Calculated properties

Within PBE, TiHfPb<sub>2</sub>O<sub>6</sub> (space group Amm2) (remark: doubtful: it includes the strain energy of another functional's geometry) is found to have an energy of formation of -2.41 eV/atom.

Zn<sub>2</sub>CdS<sub>2</sub>Te (space group P3m1) was studied in Stillinger-Weber (force field), where its bulk modulus equals 88 GPa.

Within PBEsol, rock-salt calcium selenide is found to have a volume of 25.4 Å³/atom.

Within PBE, a 2D slab of MoSe<sub>2</sub> (molybdenum diselenide) is found to have an ionization energy of 5.32 eV.